formula  space group  case  functional  remark  result
AlN in the wurtzite structure with 12.5% Mg and 12.5% Zr cation substitution and with doped and dopant-free cation planes alternating along c  -  single-domain configuration, supercell of Al36Mg6Zr6N48, σij = 0 for all components  LDA  not checked against measurements  piezoelectric stress coefficient e33 1.96 C/m2; piezoelectric stress coefficient e31 -0.67 C/m2; piezoelectric stress coefficient e15 -0.42 C/m2; clamped-film piezoelectric coefficient e31,f -1.55 C/m2
AlN(10-10), with one OH on each top Al and one H on each top N, after adsorbing 6.5 HF per nm²  -  0.93 nm² slab cell  RPBE//r2SCAN+rVV10  a rebuilt layer, which a real surface needn't reach; the starting surface has a lower form  vacuum level shift relative to the unmodified surface, referenced to the electrostatic potential deep in the slab -1.44 eV
interstitial O in amorphous InGaZnO4 (cooled at 270 K/ps)  -  at a site where it rests at charge 0 as a peroxide ion, with O bonded to Ga at 2.05 Å, and O bonded to Zn at 1.98 Å, In at 2.28 Å, In at 2.29 Å, Fermi level at the conduction band minimum, against ½O2  HSE06  a learned potential made the glass; not checked against measurements, and a related check on crystals missed; one site in one model  formation energy in charge state 0 1.34 eV
bare Cu(100)  -  ordered monolayer of the phosphonic acid C12H27O3P (R-PO(OH)2 → RPO3* + H2, R = dodecyl), 4.51 molecules per nm², 2 per cell  rev-vdW-DF2  this kind of calculation missed its lab check; such tilts were far too large  average chain tilt angle with respect to the surface normal 35 deg
gas-phase reaction e + MnH → Mn⁺ + H + 2e  -  -  ωB97M-V//ωB97X-D3(BJ)  not checked against measurements; a ground state's spin is unsure  reaction threshold energy from thermochemistry at 0 K 9.01 eV
shorted metal-ferroelectric-metal structure of Pca2_1 Hf0.5Zr0.5O2(001) with W(110) as top and bottom electrodes  -  8 cation layers, chemically ordered alloy, +1% biaxial epitaxial strain, body-centered cubic W strained into lattice match with the film, sharp-interface monodomain model, P relative to Fm-3m fluorite  r2SCAN+rVV10  not checked against measurements  film-center-to-bulk ratio of out-of-plane polarization 110 %
gas-phase reaction SnF4(OMe2) → SnF4 + Me2O  -  -  a collision-limit estimate on ωB97M-V//PBE0-D3(BJ)  not checked against measurements  upper-limit estimate of log10(k∞ / s⁻¹) at T = 200 °C 7.9; upper-limit estimate of log10(k∞ / s⁻¹) at T = 300 °C 9.6; upper-limit estimate of log10(k∞ / s⁻¹) at T = 400 °C 10.8
Sc substituting for one Ni atom at a depth of 4.2 Å in Al/Ni-terminated NiAl(110)  -  -  rev-vdW-DF2  this method missed its lab check on pure metals  E_sub (Sc from Sc(s), Ni to FM Ni(s)) 1.88 eV
an isolated pair of neutral Ar and Tc atoms  -  lowest electronic state found, relative to the separate atoms  scalar-relativistic Hartree-Fock  not checked against measurements  energy relative to the separated atoms at R = 2 Å 4.018 eV; energy relative to the separated atoms at R = 2.2 Å 2.325 eV; energy relative to the separated atoms at R = 2.4 Å 1.460 eV; energy relative to the separated atoms at R = 2.6 Å 0.972 eV; energy relative to the separated atoms at R = 2.8 Å 0.664 eV; energy relative to the separated atoms at R = 3 Å 0.454 eV
alpha-quartz SiO2  P3221  As on Si's site, charge -1  r2SCAN  such values missed their lab check  initial-state O 1s core-level binding-energy shift relative to the perfect crystal (single atom 3.6 Å from the defect center, lower value of the 2 inequivalent sites at that distance) -0.93 eV; initial-state chemical shift of the oxygen 1s binding energy, referenced to the perfect lattice, for the atom with the higher value of 2 distinct kinds lying 3.6 Å from the centre of the defect -0.84 eV; O 1s BE(defective) − BE(pristine), initial state only, 2-atom mean for the lower-valued of 2 kinds of site at 3.8 Å from the defect centre -1.02 eV; initial-state chemical shift of the oxygen 1s binding energy, referenced to the perfect lattice, for the atom with the higher value of 2 distinct kinds lying 3.8 Å from the centre of the defect -0.55 eV
the gas-phase dissociative ionization e⁻ + SbH2(tBu) → SbH(tBu) + H⁺ + 2 e⁻  -  -  ωB97M-V//ωB97X-D3(BJ)  not checked against measurements  reaction threshold energy from thermochemistry at 0 K 16.25 eV
elementary step NH3* + O* ⟶ NH2* + OH* on O-precovered Ru(0001) at 5.9 O per nm²  -  slab cell with a surface area of 1.02 nm²  optB88-vdW//rev-vdW-DF2  the same calculation in rev-vdW-DF2 missed its lab check on clean surfaces' barriers  barrier height from the separately adsorbed reactants 1.27 eV; Ea,rev (from separately adsorbed products) 0.37 eV; transition-state destabilisation relative to the clean surface, both energies referenced to the gas (positive = less stable) 0.44 eV
CoSi  P213  Ar on Si's site  r2SCAN  it's magnetic in only some functionals  Ω_rel (supercell size: 216 sites) 12.9 Å^3; nearest defect atom–Co distance 2.30 Å; off-center displacement of the Ar defect atom 0.22 Å; Bader net charge of the argon atom forming the defect -0.21 e
the gas-phase reaction Mo(NMe2)4 + H2O → Mo(NMe2)3(OH) + HNMe2  -  -  CCSD(T)//PBE0-D3(BJ)  not checked against measurements; the barrier from the reactants' complex may be much higher  one-step activation enthalpy at 298 K relative to the separated reactants 4.5 kJ/mol
rhodium (Rh)  No. 225  B at a vacancy trap site, CN(B–Rh) = 5, incl. E_f(vacancy), ref. rhombohedral α-B  r2SCAN+rVV10 on rescaled r2SCAN geometries  not checked against measurements  solution energy E_sol excluding zero-point energy 1.13 eV
pristine MgO(100) surface  -  top Mg atom (originally bonded to 5 O) carrying 1 OCH3 (the surface has 1 H on its O atoms), 1.41 nm² slab cell  r2SCAN+rVV10  a state may be metastable  Bader net atomic charge (NAC) of Mg 1.76 e; total Bader charge on the ligands -0.91 e; outward relaxation of the Mg atom 0.30 Å; shortest bond distance from the Mg atom to the surface 2.14 Å; Nb(Mg–surface), remaining 5